Calculated properties

Formula; Space group; Functional; Remark; Result
Pt2CuIn; P4/mmm; PET-OMat-S (machine-learned potential); -; "shear modulus (Hill average) 61.27 GPa; Young's modulus (Hill average) 163.7 GPa; elastic constant C11 231.6 GPa; elastic constant C12 124.7 GPa; elastic constant C13 137.5 GPa; elastic constant C33 230.8 GPa"
Ir6Rh6Ti3Al; #42; PET-OMAD-S (machine-learned potential); -; "shear modulus (Hill average) 145.8 GPa; Young's modulus (Hill average) 370.1 GPa; highest zone-centre vibration of the computed cell 289.5 cm⁻¹; energy of mixing from Ir3Rh3Al2 and Ir3Rh3Ti2 in the Pmmm structure -6.347 meV/atom; Poisson's ratio (Hill average) 0.269; longitudinal speed of sound in a polycrystal 5.627 km/s"
Sc2PtSn; #123; PET-OMAD-S (machine-learned potential); -; "shear modulus (Hill average) 29.81 GPa; Young's modulus (Hill average) 80.50 GPa; elastic constant C11 121.8 GPa; elastic constant C12 65.77 GPa; elastic constant C13 78.66 GPa; elastic constant C33 117.6 GPa"
HfZr3Ir4Ni4; #8; PET-OMat-S (machine-learned potential); -; "shear modulus (Hill average) 61.14 GPa; Young's modulus (Hill average) 165.5 GPa; highest zone-centre vibration of the computed cell 245.3 cm⁻¹; energy of mixing from HfIrNi and ZrIrNi in the Cmcm structure 0.483 meV/atom; Poisson's ratio (Hill average) 0.353; longitudinal speed of sound in a polycrystal 4.628 km/s"
FeCoNi8; #83; MACE-MPA-0 (machine-learned potential); -; "shear modulus (Hill average) 100.5 GPa; Young's modulus (Hill average) 259.9 GPa; highest zone-centre vibration of the computed cell 258.5 cm⁻¹; energy of mixing from CoNi4 and FeNi4 in the I4/m structure 0.657 meV/atom; Poisson's ratio (Hill average) 0.293; longitudinal speed of sound in a polycrystal 6.251 km/s"
Y3In3ZrTe8; #166; DFT-PBEsol; -; "shear modulus (Hill average) 21.86 GPa; Young's modulus (Hill average) 52.00 GPa; elastic constant C11 57.13 GPa; elastic constant C12 12.07 GPa; elastic constant C13 15.72 GPa"
Zr6Sc2Si; #71; MACE-MPA-0 (machine-learned potential); -; "shear modulus (Hill average) 33.14 GPa; Young's modulus (Hill average) 87.53 GPa; highest zone-centre vibration of the computed cell 236.3 cm⁻¹; energy of mixing from Sc8Si and Zr8Si in the I4/mmm structure -1.973 meV/atom; Poisson's ratio (Hill average) 0.321; longitudinal speed of sound in a polycrystal 4.710 km/s"
SrMgPt2Sn; #119; PET-MAD-S 1.6 (machine-learned potential); -; "shear modulus (Hill average) 29.94 GPa; Young's modulus (Hill average) 80.17 GPa; elastic constant C11 114.8 GPa; elastic constant C12 54.79 GPa; elastic constant C13 71.61 GPa; elastic constant C33 126.8 GPa"
LaAu4; I4/mmm; PET-MAD-S 1.6 (machine-learned potential); -; "shear modulus (Hill average) 15.01 GPa; Young's modulus (Hill average) 42.86 GPa; elastic constant C11 145.1 GPa; elastic constant C12 93.29 GPa; elastic constant C13 71.27 GPa; elastic constant C33 137.1 GPa"
In2SnGeO7; Cm; MACE-MPA-0 (machine-learned potential); -; "shear modulus (Hill average) 41.17 GPa; Young's modulus (Hill average) 108.4 GPa; highest zone-centre vibration of the computed cell 844.0 cm⁻¹; energy of mixing from In2Ge2O7 and In2Sn2O7 in the C2/m structure -7.319 meV/atom; Poisson's ratio (Hill average) 0.316; longitudinal speed of sound in a polycrystal 5.221 km/s"
H3SBr; #160; PBEsol+D3; doubtful: it relaxed to a cell whose proportions differ from the given one's by over 8%; "shear modulus (Hill average) 11.55 GPa; Young's modulus (Hill average) 30.26 GPa; elastic constant C11 62.17 GPa; elastic constant C12 20.56 GPa; elastic constant C13 19.75 GPa; elastic constant C33 23.94 GPa"
Ga4AlP3Sb2; Cm; DFT-PBEsol; -; "shear modulus (Hill average) 41.25 GPa; Young's modulus (Hill average) 103.2 GPa; Poisson's ratio (Hill average) 0.251; Vickers hardness (empirical estimate) 6.228 GPa; longitudinal speed of sound in a polycrystal 5.195 km/s"
SrCaSi; F-43m; MACE-MPA-0 (machine-learned potential); -; "shear modulus (Hill average) 22.52 GPa; Young's modulus (Hill average) 55.24 GPa; elastic constant C11 73.02 GPa; elastic constant C12 14.00 GPa; elastic constant C44 18.77 GPa; Poisson's ratio (Hill average) 0.227"
Mg4Sn3; #71; MACE-MPA-0 (machine-learned potential); -; "shear modulus (Hill average) 8.54 GPa; Young's modulus (Hill average) 24.12 GPa; Poisson's ratio (Hill average) 0.411; longitudinal speed of sound in a polycrystal 3.547 km/s; transverse speed of sound in a polycrystal 1.376 km/s; elastic Debye temperature 161.4 K"
FrMnBr3; P63/mmc; LDA+U; not the ground state; "shear modulus (Hill average) 8.79 GPa; Young's modulus (Hill average) 23.06 GPa; elastic constant C11 37.10 GPa; elastic constant C12 13.95 GPa; elastic constant C13 8.81 GPa; elastic constant C33 47.10 GPa"
Ti4AlSb; #12; MACE-MPA-0 (machine-learned potential); -; "shear modulus (Hill average) 56.13 GPa; Young's modulus (Hill average) 145.9 GPa; Poisson's ratio (Hill average) 0.299; longitudinal speed of sound in a polycrystal 6.029 km/s; transverse speed of sound in a polycrystal 3.225 km/s; elastic Debye temperature 413.5 K"
Mg2AgAlS4; #121; MACE-MPA-0 (machine-learned potential); -; "shear modulus (Hill average) 18.40 GPa; Young's modulus (Hill average) 49.96 GPa; elastic constant C11 74.91 GPa; elastic constant C12 53.46 GPa; elastic constant C13 50.97 GPa; elastic constant C33 66.56 GPa"
Mn3CoSi; #198; PET-OMat-S (machine-learned potential); -; "shear modulus (Hill average) 83.39 GPa; Young's modulus (Hill average) 214.6 GPa; elastic constant C11 275.2 GPa; elastic constant C12 113.5 GPa; elastic constant C44 85.10 GPa; Poisson's ratio (Hill average) 0.286"
Ag2TeS; #36; PET-MAD-S 1.6 (machine-learned potential); -; "shear modulus (Hill average) 10.60 GPa; Young's modulus (Hill average) 29.28 GPa; Poisson's ratio (Hill average) 0.382; longitudinal speed of sound in a polycrystal 2.977 km/s; transverse speed of sound in a polycrystal 1.302 km/s; elastic Debye temperature 149.8 K"
HfZrAg2; #35; PET-OMat-S (machine-learned potential); -; "shear modulus (Hill average) 47.47 GPa; Young's modulus (Hill average) 123.8 GPa; elastic constant C11 138.4 GPa; elastic constant C12 89.44 GPa; elastic constant C13 87.11 GPa; elastic constant C33 141.5 GPa"
Sr6TiO8; #225; SevenNet-l3i5+D3(BJ) (machine-learned potential); -; "shear modulus (Hill average) 57.35 GPa; Young's modulus (Hill average) 142.7 GPa; elastic constant C11 179.2 GPa; elastic constant C12 50.10 GPa; elastic constant C44 53.01 GPa; Poisson's ratio (Hill average) 0.244"
Ti4CN3; #13; MACE-MPA-0 (machine-learned potential); -; "shear modulus (Hill average) 196.4 GPa; Young's modulus (Hill average) 476.1 GPa; Poisson's ratio (Hill average) 0.212; longitudinal speed of sound in a polycrystal 10.08 km/s; transverse speed of sound in a polycrystal 6.096 km/s; elastic Debye temperature 942.7 K"
Mg6STe3Se2; C2/m; DFT-HSE06; -; "shear modulus (Hill average) 36.71 GPa; Young's modulus (Hill average) 90.45 GPa; energy of mixing from Mg6SSe5 and Mg6STe5 in the C2/m structure 19.72 meV/atom; Poisson's ratio (Hill average) 0.232; longitudinal speed of sound in a polycrystal 4.903 km/s; transverse speed of sound in a polycrystal 2.896 km/s"
Li3PS3O; #8; MACE-MPA-0 (machine-learned potential); -; "shear modulus (Hill average) 18.64 GPa; Young's modulus (Hill average) 47.81 GPa; highest zone-centre vibration of the computed cell 902.0 cm⁻¹; Poisson's ratio (Hill average) 0.283; longitudinal speed of sound in a polycrystal 5.621 km/s; transverse speed of sound in a polycrystal 3.093 km/s"